Simulation summary

Hf2Zr4TiVN4 [No. 44] was studied in r2SCAN+SOC, where its formation energy equals -1.3 eV/atom.
Mg2SnSiN4 [No. 121] (uniaxial strain ε = -3% along [100]) was studied in r2SCANh, where its calculated smallest direct gap equals 3.088 eV.